Simulation summary

Crystal & Space group & Theory & Result \\
\hline
cubic BaCl2 & Fm-3m & r2SCAN+rVV10 & electrons per atom (filled shells, Ba 5p) 6.0; band centre from the valence band top (filled shells, Ba 5p) -10.21 eV; electrons per atom (filled shells, Cl 3p) 5.8; band centre from the valence band top (filled shells, Cl 3p) -0.90 eV \\
Y₅Zr & Cmmm, #65 & r2SCAN meta-GGA & electrons per atom (filled shells, Y 4d) 2.1; band centre from the Fermi level (filled shells, Y 4d) -1.01 eV; electrons per atom (filled shells, Zr 4d) 3.0; band centre from the Fermi level (filled shells, Zr 4d) -0.90 eV \\
HfZrTiNi2Pd2As4 & Pm & r2SCAN meta-GGA & electrons per atom (filled shells, As 4p) 3.8; band centre from the Fermi level (filled shells, As 4p) -4.31 eV \\
BaMgPt2Ga2 & P-3m1 & r2SCAN meta-GGA & electrons per atom (filled shells, Ga 4p) 2.5; band centre from the Fermi level (filled shells, Ga 4p) -3.11 eV \\